| compound | symmetry | case | functional | adhesion energy per unit area on Au(111) calculated with r2SCAN+rVV10 [J m-2] | wetting ratio with the gold (111) surface calculated using r2SCAN with the rVV10 van der Waals correction | γ_int with Au(111) (r²SCAN+rVV10) [J m-2] |
|---|---|---|---|---|---|---|
| delafossite AlCuO2 | R-3m | partner: Au(111) | r²SCAN+rVV10 | 0.97 | 0.41 | 1.53 |